Compound & Symmetry & System & Functional & Remark & Result \\
\hline
Li2Sb & P-62c & holes & HSE06 with spin–orbit coupling & - & thermoelectric power (TEP) at 300 K with doping of 1e+18 per cubic centimetre 8 uV/K; thermoelectric power (TEP) at 300 K with doping of 1e+19 per cubic centimetre 7 uV/K; thermoelectric power (TEP) at 300 K with doping of 1e+20 per cubic centimetre 4 uV/K; thermoelectric power (TEP) at 300 K with doping of 1e+21 per cubic centimetre 8 uV/K \\
triclinic Y2SiO4(CO3) & P-1 & hole carriers & r2SCAN with spin–orbit coupling & The holes are so heavy that they may hop rather than move in bands, which the calculation assumes & thermoelectric power (TEP) at 300 K with doping of 1e+18 per cubic centimetre 742 uV/K; thermoelectric power (TEP) at 300 K with doping of 1e+19 per cubic centimetre 544 uV/K; thermoelectric power (TEP) at 300 K with doping of 1e+20 per cubic centimetre 346 uV/K; thermoelectric power (TEP) at 300 K with doping of 1e+21 per cubic centimetre 152 uV/K \\
antiperovskite Ca3SnO & Pm-3m & electrons & HSE06 with spin–orbit coupling & - & thermoelectric power (TEP) at 300 K with doping of 1e+18 per cubic centimetre -312 uV/K; thermoelectric power (TEP) at 300 K with doping of 1e+19 per cubic centimetre -141 uV/K; thermoelectric power (TEP) at 300 K with doping of 1e+20 per cubic centimetre -48 uV/K \\
monoclinic LiSO3F & C2/m & n-type carriers & r2SCAN with spin–orbit coupling & - & thermoelectric power (TEP) at 300 K with doping of 1e+18 per cubic centimetre -438 uV/K; thermoelectric power (TEP) at 300 K with doping of 1e+19 per cubic centimetre -245 uV/K; thermoelectric power (TEP) at 300 K with doping of 1e+20 per cubic centimetre -87 uV/K \\
orthorhombic CaMgGe & Pnma & n-type carriers & HSE06 with spin–orbit coupling & - & thermoelectric power (TEP) at 300 K with doping of 1e+18 per cubic centimetre -496 uV/K; thermoelectric power (TEP) at 300 K with doping of 1e+19 per cubic centimetre -311 uV/K; thermoelectric power (TEP) at 300 K with doping of 1e+20 per cubic centimetre -138 uV/K; thermoelectric power (TEP) at 300 K with doping of 1e+21 per cubic centimetre -50 uV/K \\
Zn2Si2As3P & C2 & holes & HSE06 with spin–orbit coupling & - & thermoelectric power (TEP) at 300 K with doping of 1e+18 per cubic centimetre 398 uV/K; thermoelectric power (TEP) at 300 K with doping of 1e+19 per cubic centimetre 224 uV/K; thermoelectric power (TEP) at 300 K with doping of 1e+20 per cubic centimetre 114 uV/K; thermoelectric power (TEP) at 300 K with doping of 1e+21 per cubic centimetre 46 uV/K \\
trigonal Cs2PtC2 & P-3m1 & hole carriers & r2SCAN with spin–orbit coupling & The undoped crystal's own electrons and holes change the coefficient by 10 μV/K or more up to 10¹⁸ per cm³ at 900 K, and the second set's often at heavier doping and lower temperature too. Those values hang on the gap, and on giving electrons and holes the same relaxation time. r2SCAN usually makes a gap too narrow. HSE06 gives these bands a gap of 1.53 eV & thermoelectric power (TEP) at 300 K with doping of 1e+18 per cubic centimetre 674 uV/K; thermoelectric power (TEP) at 300 K with doping of 1e+19 per cubic centimetre 475 uV/K; thermoelectric power (TEP) at 300 K with doping of 1e+20 per cubic centimetre 276 uV/K; thermoelectric power (TEP) at 300 K with doping of 1e+21 per cubic centimetre 68 uV/K \\
rhombohedral BiAsTeSe2 & R3m & n-type carriers & r2SCAN with spin–orbit coupling & The undoped crystal's own electrons and holes change the coefficient by 10 μV/K or more up to 10¹⁹ per cm³ at 600 K and up to 10¹⁹ at 900 K, and the second set's often at heavier doping and lower temperature too. Those values hang on the gap, and on giving electrons and holes the same relaxation time. r2SCAN usually makes a gap too narrow. HSE06 gives these bands a gap of 0.24 eV & thermoelectric power (TEP) at 300 K with doping of 1e+18 per cubic centimetre -197 uV/K; thermoelectric power (TEP) at 300 K with doping of 1e+19 per cubic centimetre -91 uV/K; thermoelectric power (TEP) at 300 K with doping of 1e+20 per cubic centimetre -58 uV/K \\